Q: What does RPBE give for the (H_i + Cl_S) complex in 2H-S2W (2H structure with measured lattice constants, Cs-symmetric defect in charge state 0)?
A: The d(H–W) at the defect is 1.633 angstrom.